Crystal  Symmetry  System  Theory  Remark  Result
4H-SiC  P63mc, hexagonal  point defect Ca_C, 4H, h-site C, charge +3, 1 unpaired electron, Ca off-site, no free-carrier scattering, direction-averaged  HSE06 (partly with r2SCAN force constants) + T-matrix and Boltzmann transport  the same calculation in r2SCAN missed its lab check on dopants that give free carriers; the defect's scattering is probably a little low; leaves out scattering by the defect's spin or reorientation; may not be converged in the phonon mesh; rough, as its electronic state depends on the k-points  300 K lattice thermal conductivity at a defect density of 1E17 cm-3 468 W/mK; lattice thermal conductivity κL (300 K, 1e18 defects/cm³) 440 W/mK; lattice thermal conductivity at 300 K for a defect concentration of 1 × 10¹⁹ cm⁻³ 314 W/mK; lattice heat conductivity for 1 × 10²⁰ defects per cubic centimetre at 300 K 123 W/mK
zinc-blende InAs  F-43m  Cd on In's site, charge -1, no free-carrier scattering, 1e20 defects/cm³  r2SCAN + T-matrix and Boltzmann transport  this method missed its lab check on dopants that give free carriers; the defect's scattering is probably a little low; the host's gap nearly or wholly closes in this functional  lattice thermal conductivity at 300 K with a boundary scattering length of 20 nm 3.05 W/mK; lattice thermal conductivity at 300 K with a boundary scattering length of 100 nm 6.52 W/mK; lattice thermal conductivity at 300 K with a boundary scattering length of 1000 nm 13.1 W/mK
corundum-type Ga2O3  -  point defect Zn_i, charge +2, defect conc. 1E20 cm-3, w/o free-carrier scattering  HSE06 (partly with r2SCAN force constants) + T-matrix and Boltzmann transport  the same calculation in r2SCAN missed its lab check on dopants that give free carriers; the defect's scattering is probably a little low  lattice thermal conductivity perpendicular to the c axis at 300 K 11.4 W/mK; lattice thermal conductivity along the c axis at 300 K 12.7 W/mK
ZnO  -  point defect Co_Zn, 1×10^20 uncharged defects per cm³, each with 3 unpaired electrons, mean over directions  HSE06 (partly with r2SCAN force constants) + T-matrix and Boltzmann transport  the same calculation in r2SCAN missed its lab check; leaves out scattering by the defect's spin or reorientation; the change in the bonds probably reaches beyond the atoms calculated  LTC at 300 K with the defect modelled solely by its mass difference ΔM 54.0 W/mK; phonon thermal conductivity at 300 K with defect-induced force-constant changes but no mass difference 54.0 W/mK
β-Si3N4  -  point defect As_Si, q = -3, As relaxed off-site to a vacancy–interstitial-like geometry, no electron–phonon scattering, defect density 1e20 cm⁻³, isotropic average  PBEsol (partly with r2SCAN force constants) + T-matrix and Boltzmann transport  the same calculation in r2SCAN missed its lab check on dopants that give free carriers; the defect's scattering is probably a little low; this method makes the pure crystal's conductivity far too high  lattice thermal conductivity at 300 K with a boundary scattering length of 20 nm 13.8 W/mK; lattice thermal conductivity at 300 K with a boundary scattering length of 100 nm 22.1 W/mK; lattice thermal conductivity at 300 K with a boundary scattering length of 1000 nm 31.9 W/mK
cubic BAs  -  point defect Co_i, q = +1, S = 2/2, without phonon–carrier scattering, n_def = 1×10²⁰ cm⁻³  HSE06 (partly with r2SCAN force constants) + T-matrix and Boltzmann transport  the same calculation in r2SCAN missed its lab check on dopants that give free carriers; leaves out scattering by the defect's spin or reorientation; from a small supercell, whose images affect the defect strongly  lattice thermal conductivity at 300 K with a boundary scattering length of 20 nm 17.7 W/mK; lattice thermal conductivity at 300 K with a boundary scattering length of 100 nm 43.6 W/mK; lattice thermal conductivity at 300 K with a boundary scattering length of 1000 nm 86.5 W/mK
α-Al2O3  R-3c  Zr on Al's site, neutral, 1 unpaired electron, averaged over directions  PBEsol (partly with r2SCAN force constants) + T-matrix and Boltzmann transport  the same calculation in r2SCAN missed its lab check; leaves out scattering by the defect's spin or reorientation; sensitive to a small gap between the defect's levels  300 K lattice thermal conductivity at a defect density of 1E17 cm-3 36.4 W/mK; lattice thermal conductivity κL (300 K, 1e18 defects/cm³) 36.2 W/mK; lattice thermal conductivity at 300 K for a defect concentration of 1 × 10¹⁹ cm⁻³ 34.2 W/mK; lattice heat conductivity for 1 × 10²⁰ defects per cubic centimetre at 300 K 25.3 W/mK; lattice thermal conductivity κL (300 K, 1e21 defects/cm³) 11.9 W/mK
AlSb  F-43m  Co on Al's site, charge -1, 3 unpaired electrons, no free-carrier scattering, 1e20 defects/cm³  r2SCAN + T-matrix and Boltzmann transport  this method missed its lab check on dopants that give free carriers; the defect's scattering is probably a little low; leaves out scattering by the defect's spin or reorientation  phonon thermal conductivity at 300 K with defect-induced force-constant changes but no mass difference 49.4 W/mK
diamond cubic Si  Fd-3m  Br on Si's site, charge +2, 1 unpaired electron, no free-carrier scattering, 1e20 defects/cm³  PBEsol (partly with r2SCAN force constants) + T-matrix and Boltzmann transport  the same calculation in r2SCAN missed its lab check on dopants that give free carriers; leaves out scattering by the defect's spin or reorientation; from a small supercell, whose images affect the defect strongly  lattice thermal conductivity at 300 K with a boundary scattering length of 20 nm 10.9 W/mK; lattice thermal conductivity at 300 K with a boundary scattering length of 100 nm 18.4 W/mK; lattice thermal conductivity at 300 K with a boundary scattering length of 1000 nm 26.5 W/mK
zinc-blende Ge0.5Si0.5  F-43m, cubic  point defect Pt_i, ordered structure, neutral charge state, defect concentration 1×10²⁰ cm⁻³  r2SCAN + T-matrix and Boltzmann transport  this method missed its lab check; may not be converged in the phonon mesh; the real, disordered material conducts heat much less well; rough, as an atom is too loosely held to be harmonic  lattice thermal conductivity at 300 K with defect scattering from force-constant changes only (defect mass neglected) 60.6 W/mK
cubic diamond (C)  -  point defect Mo_C, q = +2, Mo relaxed off-site, no electron–phonon scattering, defect density 1e20 cm⁻³  HSE06 (partly with r2SCAN force constants) + T-matrix and Boltzmann transport  the same calculation in r2SCAN missed its lab check on dopants that give free carriers; from a small supercell, whose images affect the defect strongly  lattice thermal conductivity at 300 K with a boundary scattering length of 20 nm 57.8 W/mK; lattice thermal conductivity at 300 K with a boundary scattering length of 100 nm 136 W/mK; lattice thermal conductivity at 300 K with a boundary scattering length of 1000 nm 228 W/mK
rutile SnO2  P42/mnm  Co on Sn's site, neutral, 1 unpaired electron, 1e20 defects/cm³, averaged over directions  r2SCAN + T-matrix and Boltzmann transport  this method missed its lab check; leaves out scattering by the defect's spin or reorientation  lattice thermal conductivity at 300 K with a boundary scattering length of 20 nm 10.6 W/mK; lattice thermal conductivity at 300 K with a boundary scattering length of 100 nm 19.6 W/mK; lattice thermal conductivity at 300 K with a boundary scattering length of 1000 nm 30.9 W/mK
GaInZnO4  R3m, rhombohedral  point defect Re_In, modeled as ordered, 1 x 10^20 defects per cm^3 of charge +1 and 3 unpaired spins, ignoring phonon scattering by free carriers, mean over all directions  PBEsol (partly with r2SCAN force constants) + T-matrix and Boltzmann transport  the same calculation in r2SCAN missed its lab check on dopants that give free carriers; the defect's scattering is probably a little low; leaves out scattering by the defect's spin or reorientation; the real, disordered material conducts heat much less well  lattice thermal conductivity at 300 K with a boundary scattering length of 20 nm 5.17 W/mK; lattice thermal conductivity at 300 K with a boundary scattering length of 100 nm 9.07 W/mK; lattice thermal conductivity at 300 K with a boundary scattering length of 1000 nm 15.1 W/mK
monoclinic HfO2  P21/c, monoclinic  point defect As_i, 1E20 defects/cm3, charge +3 each, free-carrier scattering off, lattice constants a < b < c  HSE06 (partly with r2SCAN force constants) + T-matrix and Boltzmann transport  the same calculation in r2SCAN missed its lab check on dopants that give free carriers; the defect's scattering is probably a little low; the host's anharmonic force constants fit less well than usual  a-axis phonon thermal conductivity at 300 K 9.87 W/mK; κph (∥ b, T = 300 K) 10.2 W/mK; lattice thermal conductivity κL along c* at 300 K 8.51 W/mK
ZnTe  -  point defect Si_Te, charge -2, defect conc. 1E20 cm-3, w/o free-carrier scattering  PBEsol (partly with r2SCAN force constants) + T-matrix and Boltzmann transport  the same calculation in r2SCAN missed its lab check on dopants that give free carriers; the change in the bonds probably reaches beyond the atoms calculated  LTC at 300 K with the defect modelled solely by its mass difference ΔM 17.8 W/mK
bixbyite In2O3  -  point defect As_O, q = +3, off-site relaxation to a geometry resembling As_i + neighboring vacancy, w/o free-carrier scattering  PBEsol (partly with r2SCAN force constants) + T-matrix and Boltzmann transport  the same calculation in r2SCAN missed its lab check on dopants that give free carriers; the defect's scattering is probably a little low  300 K lattice thermal conductivity at a defect density of 1E17 cm-3 12.8 W/mK; lattice thermal conductivity κL (300 K, 1e18 defects/cm³) 12.6 W/mK; lattice thermal conductivity at 300 K for a defect concentration of 1 × 10¹⁹ cm⁻³ 11.2 W/mK; lattice heat conductivity for 1 × 10²⁰ defects per cubic centimetre at 300 K 6.97 W/mK
MgO  -  point defect Zr_Mg, charge state +1, 1 unpaired electron, free-carrier scattering neglected, defect concentration 1 × 10²⁰ cm⁻³  PBEsol (partly with r2SCAN force constants) + T-matrix and Boltzmann transport  the same calculation in r2SCAN missed its lab check on dopants that give free carriers; the defect's scattering is probably a little low; leaves out scattering by the defect's spin or reorientation; sensitive to a small gap between the defect's levels  lattice thermal conductivity at 300 K with a boundary scattering length of 20 nm 16.0 W/mK; lattice thermal conductivity at 300 K with a boundary scattering length of 100 nm 23.8 W/mK; lattice thermal conductivity at 300 K with a boundary scattering length of 1000 nm 31.0 W/mK
InP  -  point defect Na_i, charge +1, defect conc. 1E20 cm-3, w/o free-carrier scattering  PBEsol (partly with r2SCAN force constants) + T-matrix and Boltzmann transport  the same calculation in r2SCAN missed its lab check on dopants that give free carriers; the defect's scattering is probably a little low  lattice thermal conductivity at 300 K with a boundary scattering length of 20 nm 3.42 W/mK; lattice thermal conductivity at 300 K with a boundary scattering length of 100 nm 7.62 W/mK; lattice thermal conductivity at 300 K with a boundary scattering length of 1000 nm 16.8 W/mK
wurtzite BeO  -  point defect Ga_Be, direction-averaged, q = -1, n_def = 1e20 cm⁻³, carrier-phonon scattering not included  HSE06 (partly with r2SCAN force constants) + T-matrix and Boltzmann transport  the same calculation in r2SCAN missed its lab check on dopants that give free carriers  LTC at 300 K with the defect modelled solely by its mass difference ΔM 199 W/mK
ZnSe  -  point defect As_Zn, charge +1, defect conc. 1E20 cm-3, w/o free-carrier scattering  r2SCAN + T-matrix and Boltzmann transport  this method missed its lab check on dopants that give free carriers; the defect's scattering is probably a little low  lattice thermal conductivity at 300 K with a boundary scattering length of 20 nm 3.29 W/mK; lattice thermal conductivity at 300 K with a boundary scattering length of 100 nm 5.65 W/mK; lattice thermal conductivity at 300 K with a boundary scattering length of 1000 nm 8.37 W/mK